Calculated properties

ωB97M-V with measured sublimation enthalpies gives the reaction Ir(acac)3(g) + 9 O3(g) → Ir(s) + 15 CO(g) + 21/2 H2(g) + 9 O2(g) (acac: acetylacetonate) (remark: this method missed its lab check) a ΔH_rxn(298 K) of -22.20 eV.
ωB97M(2) with measured sublimation enthalpies and rev-vdW-DF2's formation energy of the solid predicts that TiF₄(g) + 4 SiH₃CH₃(g) → TiSi₂(s) + 2 SiF₂(g) + 4 H₂(g) + 4 CH₄(g) (remark: the same calculation in ωB97M-V missed its lab check) has a ΔH_rxn(298 K) of 0.07 eV.
CCSD(T) with measured sublimation enthalpies gives the reaction Ni(Me-amd)2(g) + 4 HCOOH(g) → Ni(s) + 4 HCN(g) + 8 CO(g) + 11 H2(g) (Me-amd: N,N'-dimethylacetamidinate) a ΔH_rxn(298 K) of 10.53 eV.